Computed values

* MoReS4, sheet: DFT-PBEsol WF 4.48 eV
* WMoS₂Te₂ (P3m1, No. 156), uniaxial [1-100] strain of +1.6%: HSE06@PBE calculated E_gap 0.62 eV
* SrCoNO₂ (P4/mmm, No. 123), uniaxial [110] strain of +0.8%: PET-OMat-S (machine-learned potential) atomic volume 11.7 Å3/atom
* SnWS₂Se₂ (P-6m2, No. 187): PBE+D3(BJ) density of states at the Fermi level 0.286 states/eV per atom
* Cs₂SnI₆ double perovskite: r2SCAN+SOC (remark: without LO-TO splitting) top zone-centre optical mode 155 cm-1
* zincblende SiGe (F-43m, No. 216): GFN1-xTB (tight binding) isotropic aggregate V_P 5.958 km/s, transverse elastic wave velocity in the polycrystal 3.283 km/s, elastic Debye temperature θ_D 382.3 K
* MoSeTe (P6₃mc, No. 186): PET-OMAD-S (machine-learned potential) (remark: doubtful: it includes the strain energy of another functional's geometry) energy per atom referenced to the P-6m2 atomic arrangement -7.679 meV per atom
* Mo₂Fe (Fmmm, No. 69), uniaxial ε_[001] = +3%, ε_⊥ = 0: DFT-PBE density of electronic states g(E) within roughly 0.2 eV on either side of the Fermi level 0.705 states/eV per atom, average Fermi velocity 5.171 10⁵ m/s, near-E_F spin polarization 10.01 %, highest spin magnetic moment among all atomic sites 2.322 μB, strain-induced change in total energy 11.83 meV per atom, applied uniaxial stress (σ > 0 for tension) 9.025 GPa
* Cs₂CdPbBr₆ (Fm-3m, No. 225), (001)-plane biaxial strain: -1%: hybrid DFT (HSE06) calculated minimum direct band gap 3.507 eV
* Ta₃Mo₃N₄ (P4mm, No. 99), uniaxial [110] strain of -0.5%: DFT-PBE (remark: without LO-TO splitting) top zone-centre optical mode 586 cm-1
* Si₂GeSn (P-4m2, No. 115): PET-MAD-S 1.6 (machine-learned potential) lowest zone-center optical phonon frequency (negative if imaginary) 87.23 cm-1
* H₄ScNF₄ (I4/mcm, No. 140), at 6 GPa: hybrid DFT (HSE06) calculated E_gap 8.40 eV
* Hf₂TiCrN₄ (P2/m, No. 10), +3% biaxial strain parallel to (100), zero out-of-plane strain: DFT-PBE net spin moment 0.18 μ_B/atom
* V₄Co₄N (Imm2, No. 44), uniaxial [010] strain of -1%: PET-OMat-S (machine-learned potential) strain-induced change in total energy 0.471 meV per atom, applied uniaxial stress (σ > 0 for tension) -1.428 GPa
* HfZrO₄ (P-4m2, No. 115), (001)-plane biaxial strain: +1.6%: DFT-PBE calculated minimum direct band gap 4.056 eV
* cubic RbPbBr3 (Pm-3m), at 6 GPa: DFT-PBE atomic volume 35.1 Å3/atom
* TiV₄Si₃ (I4/mcm, No. 140): rSCAN (remark: doubtful: the average over energy may be far from the value at the Fermi level itself, and can even change the other way) density of electronic states g(E) within roughly 0.4 eV on either side of the Fermi level 0.759 states/eV per atom
* Ga₂B₂N₃As (Pmm2, No. 25), at 2 GPa: GLLB-SC electron band mass 0.62 m0
* Mn2AsCl (P4mm), +2.4% biaxial strain in the (001) plane, other dimensions held: DFT (LDA) (remark: doubtful) density of electronic states g(E) within roughly 0.4 eV on either side of the Fermi level 0.381 states/eV per atom
* Suzuki phase Li₆MgF₈, (110)-plane biaxial strain: +2%: GLLB-SC electron band mass 0.80 m0
* Sn₅SSeTe₃ (I4mm, No. 107): DFT (LDA) atomic volume 28.5 Å3/atom
* NbWMo₂S₈ (P3m1, No. 156), (0001)-plane biaxial strain: +1.5%: PBE+D3(BJ) (remark: doubtful: the average over energy may be far from the value at the Fermi level itself, and can even change the other way) density of electronic states g(E) within roughly 0.4 eV on either side of the Fermi level 0.191 states/eV per atom
* Fe₃Co₂Cu₇ (P-4m2, No. 115), at 4 GPa: DFT-PBE net spin moment 0.95 μ_B/atom
* GeSnBr₂I₂ (R3m, No. 160), uniaxial [1-100] strain of -1.2%: DFT-PBE electron band mass 0.36 m0